1. WRh3Al2 [P4/mmm]: DFT-LDA D(E) averaged from about 0.4 eV below to about 0.4 eV above EF 0.381 states/eV per atom
2. Mg2ScCu [C2/m], Cd substituting for Mg (12-fold site), 1 in 16: r²SCAN D(E) averaged from about 0.4 eV below to about 0.4 eV above EF 0.631 states/eV per atom
3. trigonal V2Nb2C3Si [P3m1, no. 156], Ti-for-vanadium substitution (site 3 of 4), dopant: Ti, 8.33%: r²SCAN D(E) averaged from about 0.4 eV below to about 0.4 eV above EF 0.510 states/eV per atom
4. Ni6Ag2Co3CuSn4 [Cm]: r²SCAN D(E) averaged from about 0.4 eV below to about 0.4 eV above EF 0.649 states/eV per atom, spin polarization near EF -26.06 %, largest atomic spin magnetic moment 1.770 μ_B
5. monoclinic Ga4N3As [Pm, no. 6]: GGA-PBEsol D(E) averaged from about 0.4 eV below to about 0.4 eV above EF 0.057 states/eV per atom
6. orthorhombic MnNiGe: r²SCAN D(E) averaged from about 0.4 eV below to about 0.4 eV above EF 0.435 states/eV per atom, spin polarization near EF -15.05 %, largest atomic spin magnetic moment 3.599 μ_B
7. tetragonal BaCo2P4 [I4/mmm, no. 139]: r²SCAN D(E) averaged from about 0.4 eV below to about 0.4 eV above EF 0.581 states/eV per atom
8. orthorhombic Ir2NiCu2Al3 [Cmm2, no. 35], Pd-for-Ni substitution, 1 out of 4: HSE D(E) averaged from about 0.4 eV below to about 0.4 eV above EF 0.321 states/eV per atom